First-principles data

Ga2AgHf (P4/mmm, no. 123) / DFT-r2SCAN (remark: without LO-TO splitting) / top optical phonon: 200 cm⁻¹